Simulation summary

Compound  Symmetry  System  Theory  Result
(100) Sc$_2$NiCuGa$_4$ surface  No. 38  Ga termination above Ga and ScNi and, on the other side, ScCu termination above Ga  r2SCAN  mean surface energy γ 1.66 J/m2; mean direction-averaged surface stress (tensile positive) 0.5 N/m
LaCr2Al20  Fd-3m  (110) surface, ending in 5 Al over 2 Al and, on the other side, ending in LaCrAl5 over 5 Al  r2SCAN  mean surface energy γ 1.19 J/m2; mean direction-averaged surface stress (tensile positive) 1.5 N/m
(110) cubic Laves phase CaAl$_2$ surface  -  CaAl termination above Al and, on the other side, Al termination above CaAl  r2SCAN  mean surface energy γ 1.12 J/m2; mean direction-averaged surface stress (tensile positive) 0.4 N/m
Ca2Ni3  Cmce  (001) surface, ending in Ni over Ca and, on the other side, ending in Ca over 2 Ni  r2SCAN  mean surface energy γ 1.37 J/m2; mean direction-averaged surface stress (tensile positive) 1.8 N/m
zinc tin diphosphide (ZnSnP$_2$)  No. 115  (100) face, SnP termination above ZnP and, on the other side, ZnP termination above SnP  r2SCAN  mean surface energy γ 0.98 J/m2; mean direction-averaged surface stress (tensile positive) 0.6 N/m
(110) Zn$_2$SiO$_5$ surface  No. 44  O termination above ZnO and, on the other side, ZnO termination above O  r2SCAN  mean surface energy γ 1.10 J/m2; mean direction-averaged surface stress (tensile positive) -0.3 N/m
barium nickel tantalate (Ba$_3$NiTa$_2$O$_9$)  No. 164  (10$\bar{1}$1) face, half a layer of NiO$_2$ termination above BaO  r2SCAN+U  mean surface energy γ 1.25 J/m2; occupied surface-state level above the bulk VBM 0.25 eV; energy of the lowest unoccupied surface state below the CBM 1.32 eV; mean direction-averaged surface stress (tensile positive) -0.5 N/m
Heusler Au2ZrIn  Fm-3m  (100) surface, ending in ZrIn over 2 Au and, on the other side, ending in 2 Au over ZrIn  r2SCAN  mean surface energy γ 1.41 J/m2; mean direction-averaged surface stress (tensile positive) 1.8 N/m
(001) TaW$_7$ surface  No. 123  2 W termination above 2 W and 2 W and, on the other side, TaW termination above 2 W  r2SCAN  mean surface energy γ 4.34 J/m2; mean direction-averaged surface stress (tensile positive) 3.3 N/m
(021) Ba$_2$Pd$_5$Ge$_4$ surface  No. 64  4 Ge termination above Ba and, on the other side, Pd termination above 4 Ge  r2SCAN  mean surface energy γ 0.87 J/m2; mean direction-averaged surface stress (tensile positive) 1.4 N/m
(110) C15 LaMg$_2$ surface  -  LaMg termination above Mg and, on the other side, Mg termination above LaMg  r2SCAN  mean surface energy γ 0.94 J/m2; mean direction-averaged surface stress (tensile positive) 0.3 N/m
(01$\bar{1}$) BaSr$_3$Co$_4$O$_{12}$ surface  No. 1  2 Sr termination above 2 O and, on the other side, BaSr termination above 2 O  r2SCAN+U  mean surface energy γ 0.67 J/m2; mean direction-averaged surface stress (tensile positive) 0.9 N/m
neodymium hydride oxide (NdHO)  No. 129  (111) face, H$_2$O$_2$ termination above 4 Nd and, on the other side, Nd termination above Nd$_2$H$_4$O$_4$  r2SCAN  mean surface energy γ 1.07 J/m2; mean direction-averaged surface stress (tensile positive) 0.1 N/m
(111) quaternary Heusler CrFeCoGa surface  No. 216  Fe termination above Cr and, on the other side, Ga termination above Co  r2SCAN  mean surface energy γ 2.64 J/m2; mean direction-averaged surface stress (tensile positive) 1.1 N/m
(10$\bar{1}$1) NiAs-type titanium monoarsenide surface  -  As termination above Ti and, on the other side, Ti termination above As  r2SCAN  mean surface energy γ 1.65 J/m2; mean direction-averaged surface stress (tensile positive) 0.4 N/m
(100) Y$_3$Au$_3$Sb$_4$ surface  No. 220  YAu termination above 2 Sb and, on the other side, 2 Sb termination above Y$_2$Au$_2$  r2SCAN  mean surface energy γ 1.00 J/m2; occupied surface-state level above the bulk VBM 0.36 eV; mean direction-averaged surface stress (tensile positive) 0.0 N/m
(122) ZnBeTe$_2$ surface  No. 31  Te termination above Zn$_2$Be$_2$Te$_2$  r2SCAN+rVV10  mean surface energy γ 0.49 J/m2; energy of the lowest unoccupied surface state below the CBM 0.22 eV; mean direction-averaged surface stress (tensile positive) 0.4 N/m
(001) La$_2$MgPt$_4$Si$_3$ surface  No. 115  half a layer of Pt termination above La and, on the other side, half a layer of Pt termination above MgSi  r2SCAN  mean surface energy γ 1.34 J/m2; mean direction-averaged surface stress (tensile positive) 1.1 N/m
(001) Sr$_5$AgGa$_2$ surface  No. 140  Ag termination above 2 Sr and, on the other side, 2 Sr termination above SrGa$_2$  r2SCAN  mean surface energy γ 0.43 J/m2; mean direction-averaged surface stress (tensile positive) -0.8 N/m
(100) Sn$_6$SiO$_8$ surface  No. 216  2 O termination above Sn and, on the other side, 2 O termination above 4 Sn  r2SCAN  mean surface energy γ 0.72 J/m2; occupied surface-state level above the bulk VBM 0.48 eV; energy of the lowest unoccupied surface state below the CBM 0.71 eV; mean direction-averaged surface stress (tensile positive) 0.4 N/m
(001) Y$_4$Rh$_3$Zn surface  No. 47  YRh termination above YRh and YZn and, on the other side, YRh termination above YZn  r2SCAN  mean surface energy γ 1.36 J/m2; mean direction-averaged surface stress (tensile positive) 1.9 N/m
Sc2TiRh5B2  P4/mbm  (311) surface, ending in 2 Rh over ScRhB and, on the other side, ending in ScRhB over Sc  r2SCAN  mean surface energy γ 2.22 J/m2; mean direction-averaged surface stress (tensile positive) 2.2 N/m
Zn3Se2S  Cc  (010) surface, ending in Zn2Se2 over Zn2SeS and, on the other side, ending in Zn2SeS over Zn2SeS  r2SCAN  mean surface energy γ 0.45 J/m2; mean direction-averaged surface stress (tensile positive) 0.3 N/m
(101) Ca$_2$PdZn$_2$ surface  No. 71  2 Zn termination above Ca and, on the other side, Ca termination above Pd  r2SCAN  mean surface energy γ 1.00 J/m2; mean direction-averaged surface stress (tensile positive) 0.2 N/m
(001) TaSn$_2$ surface  No. 70  Sn termination above Ta and, on the other side, 2 Sn termination above Sn  r2SCAN  mean surface energy γ 1.13 J/m2; mean direction-averaged surface stress (tensile positive) 1.3 N/m
(010) C$_{26}$H$_{36}$Cd$_2$N$_2$S$_6$ surface  No. 2  2 H termination above H and, on the other side, H termination above Cd  r2SCAN+rVV10  mean surface energy γ 0.21 J/m2; occupied surface-state level above the bulk VBM 0.48 eV; mean direction-averaged surface stress (tensile positive) 0.0 N/m
Pd4Sb  I4/m  (110) surface, ending in Sb over Pd and, on the other side, ending in Pd over Pd and Pd  r2SCAN  mean surface energy γ 1.38 J/m2; mean direction-averaged surface stress (tensile positive) 2.5 N/m
(001) Pt$_2$CuIn surface  No. 123  CuIn termination above 2 Pt and, on the other side, 2 Pt termination above CuIn  r2SCAN  mean surface energy γ 1.79 J/m2; mean direction-averaged surface stress (tensile positive) 2.2 N/m
(100) La$_2$MgPd$_4$Al$_3$ surface  No. 115  LaMgPd$_2$Al termination above LaPd$_2$Al$_2$ and, on the other side, LaPd$_2$Al$_2$ termination above LaMgPd$_2$Al  r2SCAN  mean surface energy γ 1.17 J/m2; mean direction-averaged surface stress (tensile positive) 0.9 N/m
TmBe13  Fm-3c  (111) surface, ending in 3 Be over Tm and, on the other side, ending in 3 Be over Be  r2SCAN  mean surface energy γ 2.57 J/m2; mean direction-averaged surface stress (tensile positive) 1.7 N/m
Gd3YO6  R-3  (10-11) surface, ending in half a plane of Gd over O and O  r2SCAN  mean surface energy γ 1.39 J/m2; occupied surface-state level above the bulk VBM 0.76 eV; energy of the lowest unoccupied surface state below the CBM 0.99 eV; mean direction-averaged surface stress (tensile positive) 0.6 N/m
(010) Fe$_5$Ga$_3$ surface  No. 65  Ga termination above 2 Fe and, on the other side, Fe$_3$Ga termination above Ga  r2SCAN  mean surface energy γ 1.72 J/m2; mean direction-averaged surface stress (tensile positive) 2.3 N/m